Calculated properties

crystal; symmetry; theory; Voigt–Reuss–Hill shear modulus [GPa]; isotropic Young's modulus in the Voigt–Reuss–Hill (VRH) scheme [GPa]; highest phonon frequency at q = 0 for the cell used in the calculation [cm⁻¹]; energy difference ΔE with respect to the R-3m ordered configuration [meV/atom]; polycrystalline Poisson's ratio ν (Hill average); longitudinal acoustic velocity (polycrystalline average) [km/s]
Ba2Ir3Pt; C2/m; PET-OMat-S (machine-learned potential); 42.78; 114.2; 143.6; -3.148; 0.334; 3.545